When trigonal GeInSbSe (P3m1) (using the GeGaSbSe cell parameters) is calculated with BEEF-vdW, the minimum optical phonon frequency ω_min at the Γ point (imaginary modes negative) is 40.76 cm-1.
We ran DFT-PBEsol on monoclinic NaAgIn₂S₂Te₂ (C2) and found that its minimum optical phonon frequency ω_min at the Γ point (imaginary modes negative) is 35.93 cm-1.
We ran DFT (r2SCAN) on orthorhombic SrCaIr₂Fe₂Ge₄ (C222) and found that its minimum optical phonon frequency ω_min at the Γ point (imaginary modes negative) is 43.89 cm-1.
We ran DFT-PBEsol on SrLa2Zn3 (P4/mmm) and found that its minimum optical phonon frequency ω_min at the Γ point (imaginary modes negative) is 62.03 cm-1.
When rhombohedral SrB₂PtO₆ (R3̄) (at a pressure of 2 GPa) is calculated with DFT (r2SCAN), the minimum optical phonon frequency ω_min at the Γ point (imaginary modes negative) is 123.7 cm-1, the average electronic part of the relative permittivity is 4.098, the long-wavelength refractive index n∞ averaged over polarisation directions is 2.024 and the optical birefringence (extraordinary minus ordinary) is -0.351.
When monoclinic Ba₂N₂Cl (C2/c) is calculated with DFT-PBEsol, the minimum optical phonon frequency ω_min at the Γ point (imaginary modes negative) is 64.20 cm-1.
When NaPbIrH6 (F-43m) is calculated with DFT (r2SCAN), the minimum optical phonon frequency ω_min at the Γ point (imaginary modes negative) is 63.49 cm-1.
When L12 FePd₃ (Pm3̄m) (at a pressure of 7.5 GPa) is calculated with hybrid DFT (HSE06), the minimum optical phonon frequency ω_min at the Γ point (imaginary modes negative) is 145.6 cm-1.
When monoclinic HfVGe₄ (C2/m) is calculated with PET-OMat-S (machine-learned potential), the minimum optical phonon frequency ω_min at the Γ point (imaginary modes negative) is 100.4 cm-1.
When rhombohedral KScSeTe (R3m) is calculated with DFT-PBEsol, the minimum optical phonon frequency ω_min at the Γ point (imaginary modes negative) is 98.88 cm-1.
When triclinic ScBi₂SbS₆ (P1) (uniaxially strained by +2.4% along [001]) is calculated with DFT (r2SCAN), the minimum optical phonon frequency ω_min at the Γ point (imaginary modes negative) is 36.61 cm-1, the average electronic part of the relative permittivity is 8.836 and the long-wavelength refractive index n∞ averaged over polarisation directions is 2.973.
We ran DFT (r2SCAN) on Ti3Co (Immm) and found that its minimum optical phonon frequency ω_min at the Γ point (imaginary modes negative) is 143.6 cm-1.
We ran DFT-PBEsol on cristobalite-type PNO (I2₁2₁2₁) (biaxially strained by +1% in the (010) plane) and found that its minimum optical phonon frequency ω_min at the Γ point (imaginary modes negative) is 205.9 cm-1, its mean κ_lat (T = 300 K) is 45.35 W m⁻¹ K⁻¹ and its directionally averaged lattice thermal conductivity at room temperature without isotope scattering is 45.40 W m⁻¹ K⁻¹.
When tetragonal LaTaNbCu₂ (I4̄m2) is calculated with PET-OMAD-S (machine-learned potential), the minimum optical phonon frequency ω_min at the Γ point (imaginary modes negative) is 69.94 cm-1.
We ran PET-OMat-S (machine-learned potential) on tetragonal Sc₄ZrTiIn₆ (I4/mmm) and found that its minimum optical phonon frequency ω_min at the Γ point (imaginary modes negative) is 66.10 cm-1.
When orthorhombic Mg₂ZrGeN₄ (Pmn2₁) is calculated with PET-OMat-S (machine-learned potential), the minimum optical phonon frequency ω_min at the Γ point (imaginary modes negative) is 122.2 cm-1.